Computed values

Compound; Space group; Method; Mean bond length between the S site and its 3 nearest neighbours [Å]
NbPtS4; P2/m; PBE+D3(BJ); 2.444
SnGeS2; P21/m; rev-vdW-DF2; 2.575